Simulation summary

When ZrO2 (space group P21/m) is calculated with r2SCAN+rVV10, the net magnetic moment μ is 0.00 μB/atom.
We ran r2SCAN with spin-orbit coupling on Rh6BiAs4 (space group P-6m2, no. 187) and found that its average band spin splitting at the Fermi energy calculated with r2SCAN is 55 meV.
We ran r2SCAN, from the optical spectrum on CaPdP (space group P63/mmc) (wavelength: 620, thickness: 10) and found that its Drude plasma energy ħω_p is 5.20 eV.
When Heusler LuPd2Pb (space group Fm-3m) is calculated with r2SCAN meta-GGA, the mass density is 12.78 g/cc, the formation energy with respect to competing phases is 13 meV atom⁻¹, the cohesive energy per atom is 4.56 eV/atom and the D(EF) is 0.41 per eV per atom.
When GaSCl (space group Pnnm, no. 58) is calculated with r2SCAN+D4, averaged at 300 K, the average hole effective mass is 2.31 m0.
We ran r2SCAN+rVV10 on Cs2MgGeSe4 (space group I-42m) and found that its mass density is 4.50 g/cc, its formation energy with respect to competing phases is 36 meV atom⁻¹ and its cohesive energy per atom is 3.42 eV/atom.
We ran r2SCAN+rVV10 on BaInPbH (space group P3m1, no. 156) and found that its mass density is 7.07 g/cc, its formation energy with respect to competing phases is 4 meV atom⁻¹ and its cohesive energy per atom is 3.13 eV/atom.
In the lab, BiPdTe (P213) shows a density of 10 g/cm³ (michenerite, calculated from X-ray cell). We ran r2SCAN meta-GGA on BiPdTe (space group P2_13, no. 198) and found that its mass density is 9.68 g/cc, its formation energy with respect to competing phases is -29 meV atom⁻¹, its cohesive energy per atom is 3.23 eV/atom and its D(EF) is 0.46 per eV per atom.